Simulation summary

[RPBE-D3//r2SCAN+rVV10] SiH2(NHtBu)2 adsorbed on a free monolayer of WSe2, coverage 0.66 per nm², intact (remark: not checked against measurements): E_ads (negative for stable adsorption) = -0.77 eV
[r²SCAN] amorphous Ga-Zn oxide (Ga:Zn = 2:1), O vacancy holding two H (charge +2) (remark: not checked against measurements; a learned potential made the glass; without the cell's charged background, about 0.2 eV higher per unit of positive charge; with the core hole its sign may differ; some sites include a lasting rearrangement of the glass): average over 8 defect sites of the mean initial-state O 1s core-level binding-energy shift of non-hydroxyl O atoms within 4 Å of the defect, relative to the same atoms without the defect = 0.15 eV, O 1s core-level shift ΔEB in the initial-state approximation, averaged over O within 4 Å of the defect excluding hydroxyl groups and referenced to those atoms without the defect (lowest value among 8 sites) = 0.00 eV, initial-state O 1s BE shift (avg. over non-OH O within 4 Å of the defect vs. same atoms without it, max. of 8 sites) = 0.34 eV
[HSE06-D3(BJ)//r2SCAN+rVV10] hydroxylated (101) surface of α-cristobalite SiO2, 4.9 OH nm⁻², all single silanols, reaction O-Ru(C5H5)* + O3 → O-Ru(C5H5O3)* (oxidant's insertion; following O-H* + RuCp2 → O-Ru(C5H5)* + CpH; the grafted Ru is bonded to one O and one OH of the surface), 1.63 nm² simulation cell (remark: not checked against measurements; the surface has already gained unpaired spins): energy of adsorption before reaction, with negative values for bound states = -0.93 eV
[r2SCAN with a full core hole] amorphous In-Ga-Zn oxide (In:Ga:Zn = 3:1:1), O atom (of a hydroxyl; neighbours In at 2.20 Å (which has 5 O), In at 2.22 Å (5 O), In at 2.40 Å (6 O); H at 1.003 Å; 1.0 Å from the defect) at interstitial H (charge +1; as a hydroxyl; nearest metals In at 2.6 Å, Ga at 2.7 Å, In at 2.7 Å, In at 2.8 Å and In at 2.8 Å), 1 eV broadening, energy scale calibrated to ZnO's measured peak (remark: such values missed their lab check; a learned potential made the glass): O K-edge absorption threshold (taken at a cross-section of 0.25 Mb) = 532.64 eV, O K-edge XAS centroid (528–548 eV) = 539.45 eV, O K-edge XANES peak energy (peak 1 of 4) = 534.1 eV, O K-edge XAS peak position (peak 2 of 4) = 536.3 eV, O K-edge XANES peak position (peak 3 of 4) = 539.7 eV, O K-edge NEXAFS peak position (4th of 4) = 546.5 eV
[optB88-vdW//rev-vdW-DF2] SiH_ads → H_ads + Si_ads on the (111) surface of platinum (remark: the same calculation in rev-vdW-DF2 missed its lab check): activation energy from the adsorbed reactant = 0.80 eV
[r²SCAN] tetragonal niobium phosphide in I4_1md, tetragonal, freestanding 0.66-nm-thick (112)-oriented thin film, thickness: 6 atomic layers, termination: asymmetric (Nb on top), adsorbate: H (ordered, top side only), coverage: 3.4 atoms/nm²: relaxed interlayer distance between layers 1 and 2 from the top = 0.125 Å, relaxed interlayer distance between layers 2 and 3 from the top = 1.940 Å, relaxed interlayer distance between layers 3 and 4 from the top = 0.374 Å
[transition-state theory with Eckart tunneling on PBE0-D3(BJ)//ωB97X-D3(BJ)] the gas-phase abstraction B(CH3)3 + Br → B(CH2)(CH3)2 + HBr: log10 k at 100 °C (high-pressure limit, k in cm³ molecule⁻¹ s⁻¹) = -13.9, log10 k at 200 °C (high-pressure limit, k in cm³ molecule⁻¹ s⁻¹) = -13.3, log10 k at 300 °C (high-pressure limit, k in cm³ molecule⁻¹ s⁻¹) = -12.9, log10 k at 400 °C (high-pressure limit, k in cm³ molecule⁻¹ s⁻¹) = -12.6
[HSE] interstitial H near the interface of Al2O3 on In-terminated InP(001), 0.7 Å into the amorphous Al2O3 from interface 2, the lower cation-terminated (001) face of InP against Al2O3, bonded to 1 O at charge +1, bonded to 1 In at charge -1 (remark: one site in one model; one charge is only metastable; includes a wider rearrangement of the stack; its depth differs with its charge; this method missed its lab check): thermodynamic charge-state transition energy (+1/-1) from the valence band top of InP = 1.81 eV, energy from the +1/-1 defect transition level up to the InP CBM = -0.49 eV, Fermi level above the amorphous Al2O3 VBM at which charge states +1 and -1 have equal formation energy = 3.15 eV, EC − Et (+1/-1, a-Al2O3) = 2.29 eV
[r²SCAN] interstitial H in amorphous In-Sn-Zn oxide (In:Sn:Zn = 3:1:2), mean over samples (remark: a learned potential made the glass; not checked against measurements; the RPA puts such levels lower in energy; some of its traps are shallow in r2SCAN, and may ionise in a larger cell): thermodynamic (+1/-1) level measured downwards from the conduction band minimum, with the site optimized separately for each charge state = -0.92 eV
[r²SCAN] zinc-blende silicon carbide, H interstitial adjacent to an O-for-C substitution, 3C polytype, charge +1, C2v symmetry, atom: the defect's O, with 2 Si and 1 H as neighbours: highest local vibrational mode (LVM) frequency with only this atom allowed to move = 728 cm⁻¹, Einstein-oscillator wavenumber ν̃_E for one atom vibrating along its second-stiffest axis in an otherwise rigid lattice = 487 cm⁻¹, lowest vibrational wavenumber from the single-atom partial Hessian (all other atoms frozen) = 325 cm⁻¹
[r2SCAN+rVV10] (001)-oriented anatase TiO2/ZrO2 superlattice, superlattice of 5 and 1 alternating cation planes, stress-free, space group C2, ideal parent anatase axes, a ≤ b (remark: not checked against measurements; functionals disagree on whether it's polar; the cell is polar, so this may be a frozen ferroelectric's response): P_ion (formal charges) = 1.6 μC/cm2
[binary-encounter-Bethe (BEB) theory on G0W0 levels//ωB97X-D3(BJ)] gaseous SnHI, name: hydridoiodotin (remark: this method missed its lab check): total electron-impact ionization cross section at the peak = 11.2 Å²
[optB88-vdW//rev-vdW-DF2] the reaction SiH2Br2* → SiH2Br* + Br* on Si/Ti-terminated C54-TiSi2(131) (axes a < b < c) (remark: the same calculation in rev-vdW-DF2 missed its lab check; an adsorbate has partly split; it probably has a faster way to split): activation energy from the adsorbed reactant = 0.13 eV
[LAK on r2SCAN geometries] In-Ga-O in the amorphous phase (In:Ga at. ratio 1:5), Ga atom (bonded to 5 O; 2.98 Å from the defect) at an O vacancy (charge +2; the missing O was bonded to 3 Ga; nearest metals Ga at 2.0 Å, Ga at 2.0 Å, Ga at 2.3 Å, Ga at 2.8 Å and Ga at 3.0 Å) (remark: such values missed their lab check; a learned potential made the glass): NQCC C_Q for Ga-71 = -13.3 MHz
[rev-vdW-DF2 on r2SCAN+rVV10 geometries] Mg single atom + V_Se(top) + V_Se(bottom), nearest pair, in free-standing 1T-HfSe2 monolayer (remark: the same calculation in r2SCAN+rVV10 missed its lab check; the empty opening is metastable): Eb at the lowest-energy site, relative to the free atom (positive = bound) = 1.38 eV, transition-state energy relative to the isolated atom, for passage through the sheet = -0.37 eV, energy at the most stable site relative to an adatom on the pristine sheet = -0.29 eV, energy difference between the penetration transition state and an adatom on the pristine sheet, positive if the transition state is higher = 0.72 eV
[optB88-vdW on rev-vdW-DF2 geometries] unmodified cobalt (0001), ordered monolayer of the carboxylic acid C12H24O3 (R-COOH → RCOO* + ½ H2, R = 11-hydroxyundecyl), coverage 5.44 molecules nm⁻², 2 per surface cell (remark: this kind of calculation missed its lab check; such changes were mostly too negative; noisy by about 0.05 eV): change in work function after coating (Δφ) = -1.07 eV
[TASK on r2SCAN geometries] ZnTe (F-43m) at a substitutional I doping level of 5.6×10²⁰ cm⁻³ (Te-site dopant fraction x = 3.12%), periodic impurity array (q = 0), undoped r2SCAN+rVV10 latt. params., w/o SOC (remark: not checked against measurements; the sampled k-points may miss some valleys): penetration of the Fermi level into the conduction band = 0.484 eV
[PBEsol on HSE06 geometries] monoclinic gallium oxide, Ca-for-Ga substitution, charge +1, spin 1, on the Ga site with 6 O at a mean 2.00 Å, about C1 symmetry, nucleus: Ga with 4 O at 1.81 to 1.88 Å, 4.99 Å from the atom with the most spin: nuclear quadrupole coupling constant (NQCC) of gallium-69 = 30.0 MHz, Voronoi atomic spin population ρ = -0.002 electrons
[r²SCAN] polar orthorhombic (Pca21) Hf0.5Zr0.5O2 with Ti on 12.5% of the cation sites, (001) film at -2% biaxial strain, one quasi-random Hf14Zr14Ti4O64 cell, uniform polarization reversal through the tetragonal structure (remark: not checked against measurements): switching barrier Eb = 72.0 meV per formula unit, energy difference between the reversed and initial states at fixed dopant positions = 3.1 meV per formula unit, switched charge density along c divided by two (Ps) = 60.1 μC/cm2
[PBEsol on HSE06 geometries] tetragonal hafnium silicate in I4_1/amd, tetragonal, P-for-Si substitution adjacent to a N-for-O substitution, charge +1, spin 1/2, about Cs symmetry, nucleus: Si with 4 O at 1.62 to 1.63 Å, 4.05 Å from the atom with the most spin (remark: the isotropic part lacks core polarization): isotropic hyperfine constant a(²⁹Si) = 1.05 MHz, anisotropic ²⁹Si hyperfine constant b (A∥ = a + 2b) = -0.17 MHz
[r²SCAN] amorphous In-Ga-Zn oxide (In:Ga:Zn = 1:3:2), O atom (bonded to 1 Ga and 4 Zn; to 4 Zn without the defect; 2.89 Å from the defect) at interstitial H (charge -1; as H on metal; nearest metals In at 1.9 Å, Ga at 1.9 Å, Zn at 2.0 Å, Ga at 3.1 Å and Ga at 3.3 Å) (remark: not checked against measurements; a learned potential made the glass; usually not the lowest form at this charge; without the cell's charged background, about 0.2 eV higher per unit of positive charge; with the core hole its sign may differ): initial-state O 1s binding energy relative to the average for oxygen in the defect-free film = -0.53 eV, initial-state chemical shift of the O 1s XPS binding energy from the same atom's defect-free value = 0.14 eV
[HSE] O interstitial (O_i) near the interface, o-Hf0.5Zr0.5O2(100) on a-SiO2, 0.1 Å into the orthorhombic Hf0.5Zr0.5O2 from interface 1, bonded to 2 Hf + 1 Zr at charge +1, bonded to 1 Hf + 1 Si + 1 Zr at charge -2 (remark: one site in one model; a metastable level; the defect moves or rebonds away from this site; this method missed its lab check; includes rebonding): configuration-coordinate difference ΔQ between the 0 and -1 charge states = 11.2 amu^½ Å
[r2SCAN+rVV10] Hf2Si2O5N2 (amorphous), one He atom, at one cell's bottleneck, in a ring of 3 Hf, 2 Si, 2 N and 3 O atoms, centred 1.93 Å from the nearest atom of the undisturbed glass, closest contact He to O 2.08 Å (remark: a learned potential made the glass): length of the diffusive jump over the energy barrier = 3.9 Å, maximum net displacement of a glass atom in the jump over the barrier = 0.1 Å, energy barrier for that single jump from its higher-energy side at coarser settings = 0.68 eV, barrier height of that single hop above the lower of its two minima, at coarser numerical settings = 0.71 eV
[r2SCAN ΔSCF on r2SCAN+rVV10 geometries] bare anatase TiO2(101), O atom (bonded to N) of intact adsorbed N2O, coverage 0.86 per nm² (remark: not checked against measurements; less sure, as electrons probably drifted into a level that the hole pulls down): O 1s binding energy shift relative to O bonded to N in gas-phase N2O = -1.00 eV, core-hole screening part of the O 1s CLS relative to O bonded to N in an isolated N2O molecule = -1.80 eV
[PBE0-D3(BJ) on r2SCAN+rVV10 geometries] MgAl2O4 (amorphous), one Ar atom, site of lowest insertion energy in one supercell, nearest atom of the unperturbed glass 2.61 Å from its center, tightest contact Ar–O 2.78 Å (remark: not checked against measurements; a learned potential made the glass): energy of solution from the gas phase (negative if energetically favourable) = 0.57 eV
[r2SCAN+rVV10 on rescaled rev-vdW-DF2 geometries] Pd in place of one Cu atom 3.6 Å below the Cu(100) surface (remark: the same calculation in rev-vdW-DF2 missed its lab check on pure metals): substitution energy of Pd for Cu relative to bulk Pd and bulk Cu = -0.37 eV, E_segr from a like site at 5.4 Å depth to this site (negative if exothermic) = 0.00 eV
[HSE] InGaZnO4 in P2/m, Al on Ga's site next to interstitial F, with its cations ordered, net spin 1 μB at charge 0 and 0 μB at charge -1 (remark: the carrier changes its orbital on the way; such barriers missed their lab check, and real ones can be far lower): classical electron capture barrier at charge 0 from the configuration coordinate diagram = 0.04 eV, Marcus barrier for electron capture in charge state 0 = 0.13 eV, Marcus barrier for hole capture in charge state -1 = 0.01 eV
[r2SCAN with semicore states] In-Ga-O in the amorphous phase (In:Ga at. ratio 1:2), Ga atom (bonded to 4 O at 1.82 to 1.86 Å), no defects, quench #6 (remark: such values missed their lab check; a learned potential made the glass): NQCC C_Q for Ga-71 = -10.9 MHz
[r2SCAN+rVV10 on rescaled r2SCAN geometries] hexagonal tantalum nitride in P-62m, hexagonal, S interstitial, S on the N site with the host atom pushed off it, p(S2) = 1 bar, assuming no compound formation (remark: not checked against measurements; the small cell strains the interstitial, raising its energy): log₁₀ solubility of S (S/host atomic ratio) at 100 °C = -55.5, log₁₀ solubility of S (S/host atomic ratio) at 400 °C = -33.0, log₁₀ solubility of S (S/host atomic ratio) at 800 °C = -22.5
[HSE] HZO in Pc, monoclinic, Si-for-Hf substitution adjacent to an Al-for-Hf substitution, polar orthorhombic phase, Hf and Zr in alternate (001) planes, charge 0, spin 1/2, about C1 symmetry, nucleus: O with 1 Hf at 2.05 Å, 1 Al at 2.08 Å, 1 Zr at 2.17 Å and 1 O at 2.19 Å, 2.19 Å from the atom with the most spin (remark: a lower, rearranged state exists): oxygen-17 hyperfine interaction tensor eigenvalue closest to zero = -30.6 MHz, ¹⁷O A-tensor eigenvalue of intermediate magnitude = -31.8 MHz, ¹⁷O A-tensor eigenvalue of largest magnitude = -168 MHz, core contribution to the ¹⁷O Fermi contact term = 38.7 MHz
[LDA on r2SCAN+rVV10 geometries] Mo(110)/w-Al0.67Sc0.33N(0001)/Mo(110) capacitor in short circuit, 8 cation planes thick, ordered alloy with zigzag chains of the rarer cation, bcc Mo strained to fit the film, single domain, with Ga in place of all the outermost cations at its top interface (remark: not checked against measurements; an interface reacted; such voltages were far off in lab checks, mostly with the wrong sign): built-in bias from the top-minus-bottom electron barrier difference at zero electric displacement = 0.11 V
[RPBE at r2SCAN's lattice] CuAu-I ordered GaInAs2 in P-4m2, tetragonal, Te-for-As substitution adjacent to a C-for-As substitution, In and Ga in alternate (001) planes (the real alloy is mostly random), charge 0, Cs symmetry, local vibrational mode: the highest of 3, mainly a stretch of Ga-C: harmonic frequency calculated in the 64-atom host supercell with one k-point = 577 cm⁻¹